First-principles data

Formula	Symmetry	Method	Result
LuRuGe	Pnma, No. 62	r²SCAN+rVV10	bulk elastic modulus 147 GPa
Li(NH3)BH4	Pnma, No. 62	r²SCAN	ε∞ (r2SCAN) 2.22
Zr4Fe4Ge7	I4/mmm	r²SCAN	modulus of elasticity in shear 87 GPa; elastic modulus (E) 215 GPa
h-TiAl2	-	PBEsol+DMFT at 600 K with a fixed double counting, paramagnetic	PM-state E_gap (DMFT) 0.0 eV; m*/m_band (DMFT) 1.18; Sommerfeld coefficient γ per formula unit from DMFT 3.2 mJ/(mol K²); instantaneous local moment (DFT+DMFT) 1.654 Bohr magnetons; DMFT persistent local moment 0.13 Bohr magnetons